cubic Al1 Nb1 Ti1 W1 (F-43m) | HSE | calculated smallest direct gap 0.203 eV
monoclinic Pb3 S4 Sn1 (P21/m), (010) face, 10.3 Å slab | HSE | calculated smallest direct gap 1.507 eV